Computed values

Formula  Case  Method  Remark  Energy difference between the two domains (absolute value) [eV]
Gd on the Hf sublattice paired with a missing O atom at the 180° ferroelectric domain wall on (100) in polar orthorhombic (Pca2₁) Hf0.5Zr0.5O2  reversal of the tetragonal pattern without a polar-layer shift, cations ordered on alternate planes normal to c, one defect of charge +1 per 51 Å² of wall, at (0, 0, 0) and (0.25, -0.25, 0.25) of the nonpolar prototype cell, O site in 3-fold coordination  r2SCAN+rVV10  not checked against measurements; uncorrected for its images' field, which can attract the wall  0.008
vacancy on the O sublattice at the 180° ferroelectric domain wall on (010) in polar orthorhombic (Pca2₁) Hf0.5Zr0.5O2  with the tetragonal pattern kept and the polar layers in register, cations ordered in planes that alternate along c, at -1% biaxial strain across the polar axis, charge 0, defect at (0.25, 0.75, 0.25) of the non-polar parent's cell, 3-fold O site, one defect per 53 Å² of wall  r2SCAN+rVV10  not checked against measurements  0.033
Gd in place of Zr at the 180° domain wall on (100) in polar orthorhombic (Pca21) ZrO2  with the tetragonal pattern kept and the polar layers in register, charge -1, defect at (0, 0, 0) of the non-polar parent's cell, one defect per 51 Å² of wall  r2SCAN+rVV10  not checked against measurements; uncorrected for its images' field, which can attract the wall  0.005
La dopant on the Hf site at the 180° (010) domain wall in orthorhombic Pca2_1 HfO2  same tetragonal pattern either side, aligned polar layers, biaxial strain of -2% across the polar axis, charge state -1, defect position (0, 0, 0) relative to the non-polar parent cell, one defect per 52 Å² of wall  r2SCAN+rVV10  not checked against measurements; uncorrected for its images' field, which can attract the wall  0.000
Ba_Al substitutional defect at the 180° DW on (11-20) in wz-AlN  inversion boundary with armchair structure, defects carrying charge -1, one in each 107 Å² of the wall plane  HSE06 on r2SCAN+rVV10 geometries  not checked against measurements; uncorrected for its images' field, which can attract the wall  0.000